Calculated properties

thallous triiodide in Pnma, no. 62, (001)-oriented surface, 9.6-Å-thick slab by HSE12s -> computed direct band gap 2.724 eV